First-principles data

crystal  symmetry  system  functional  result
SrTiF6  R-3m  on the lattice of SrCrF6  DFT (LDA)  shear modulus (Hill average) 44.86 GPa; Young's modulus (Hill average) 119.1 GPa; elastic constant C11 179.1 GPa; elastic constant C12 89.21 GPa; elastic constant C13 64.68 GPa
tetragonal HfIr5Al4  P4/mmm  -  PET-OMat-S (machine-learned potential)  shear modulus (Hill average) 107.1 GPa; Young's modulus (Hill average) 277.2 GPa; elastic constant C11 397.8 GPa; elastic constant C12 117.4 GPa; elastic constant C13 152.3 GPa; elastic constant C33 378.1 GPa
tetragonal HfIrFeB2  I-4m2  -  MACE-MPA-0 (machine-learned potential)  shear modulus (Hill average) 109.9 GPa; Young's modulus (Hill average) 283.8 GPa; elastic constant C11 336.8 GPa; elastic constant C12 214.4 GPa; elastic constant C13 155.1 GPa; elastic constant C33 327.5 GPa
NaTlGeF6  F-43m  -  PET-MAD-S 1.6 (machine-learned potential)  shear modulus (Hill average) 16.39 GPa; Young's modulus (Hill average) 42.54 GPa; elastic constant C11 61.15 GPa; elastic constant C12 22.05 GPa; elastic constant C44 14.57 GPa; Poisson's ratio (Hill average) 0.298
Be2Cd3SSe4  I-4m2  -  PET-MAD-S 1.6 (machine-learned potential)  shear modulus (Hill average) 23.88 GPa; Young's modulus (Hill average) 63.22 GPa; elastic constant C11 94.74 GPa; elastic constant C12 30.33 GPa; elastic constant C13 49.10 GPa; elastic constant C33 94.29 GPa
rhombohedral YPd2Zn  R-3m  -  PET-OMAD-S (machine-learned potential)  shear modulus (Hill average) 34.93 GPa; Young's modulus (Hill average) 93.32 GPa; energy relative to the Pmma structure -71.34 meV/atom; Poisson's ratio (Hill average) 0.336; longitudinal speed of sound in a polycrystal 4.084 km/s; transverse speed of sound in a polycrystal 2.031 km/s
orthorhombic Sc4SbTe3  Pmm2  -  MACE-MPA-0 (machine-learned potential)  shear modulus (Hill average) 36.33 GPa; Young's modulus (Hill average) 91.63 GPa; Poisson's ratio (Hill average) 0.261; longitudinal speed of sound in a polycrystal 4.509 km/s; transverse speed of sound in a polycrystal 2.564 km/s; elastic Debye temperature 287.6 K
tetragonal BeCu2GeS4  I-4  -  PET-OMat-S (machine-learned potential)  shear modulus (Hill average) 40.97 GPa; Young's modulus (Hill average) 105.2 GPa; elastic constant C11 117.5 GPa; elastic constant C12 64.73 GPa; elastic constant C13 62.88 GPa; elastic constant C33 112.9 GPa
AgPb2As3  Cc  -  PET-OMat-S (machine-learned potential)  shear modulus (Hill average) 10.39 GPa; Young's modulus (Hill average) 28.75 GPa; Poisson's ratio (Hill average) 0.384; longitudinal speed of sound in a polycrystal 2.874 km/s; transverse speed of sound in a polycrystal 1.247 km/s; elastic Debye temperature 133.6 K
triclinic Nb3VAu2  P-1  -  PET-OMAD-S (machine-learned potential)  shear modulus (Hill average) 45.05 GPa; Young's modulus (Hill average) 124.5 GPa; highest zone-centre vibration of the computed cell 239.8 cm⁻¹; energy relative to the Amm2 order 0.320 meV/atom; Poisson's ratio (Hill average) 0.382; longitudinal speed of sound in a polycrystal 4.401 km/s
cubic Ba2ZnWO6  Fm-3m  -  PET-OMAD-S+D3(BJ) (machine-learned potential)  shear modulus (Hill average) 64.96 GPa; Young's modulus (Hill average) 169.4 GPa; Poisson's ratio (Hill average) 0.304; longitudinal speed of sound in a polycrystal 5.391 km/s; transverse speed of sound in a polycrystal 2.862 km/s; elastic Debye temperature 405.2 K
orthorhombic Mn2Fe2Pt3  Imm2  -  MACE-MPA-0 (machine-learned potential)  shear modulus (Hill average) 54.14 GPa; Young's modulus (Hill average) 142.3 GPa; Poisson's ratio (Hill average) 0.314; longitudinal speed of sound in a polycrystal 3.793 km/s; transverse speed of sound in a polycrystal 1.974 km/s; elastic Debye temperature 274.3 K
monoclinic Os3Pd4  C2/m  using the Fe3Pd4 cell parameters  PET-OMat-S (machine-learned potential)  shear modulus (Hill average) 141.2 GPa; Young's modulus (Hill average) 367.4 GPa; Poisson's ratio (Hill average) 0.301; longitudinal speed of sound in a polycrystal 5.433 km/s; transverse speed of sound in a polycrystal 2.901 km/s; elastic Debye temperature 399.5 K
C10H10Cl2ZnN6O2  P-1  -  rVV10  shear modulus (Hill average) 9.73 GPa; Young's modulus (Hill average) 25.64 GPa; Poisson's ratio (Hill average) 0.317
rhombohedral Sc3VRu4  R-3m  -  PET-OMat-S (machine-learned potential)  shear modulus (Hill average) 64.82 GPa; Young's modulus (Hill average) 171.2 GPa; elastic constant C11 238.3 GPa; elastic constant C12 110.3 GPa; elastic constant C13 125.4 GPa; elastic constant C33 231.8 GPa
MgAs2  Cmce  -  SevenNet-l3i5 (machine-learned potential)  shear modulus (Hill average) 18.44 GPa; Young's modulus (Hill average) 49.35 GPa; Poisson's ratio (Hill average) 0.338; longitudinal speed of sound in a polycrystal 4.172 km/s; transverse speed of sound in a polycrystal 2.064 km/s; elastic Debye temperature 245.2 K